DFT results

Formula, Symmetry, System, Theory, Remark, Substitution energy E_sub [eV]
thortveitite-type scandium pyrogermanate, C2/m, "carbon-on-germanium substitution (CGe), 1 in every 6 substituted", r2SCAN+D3(BJ), doubtful: it includes the strain energy of another functional's geometry, 3.3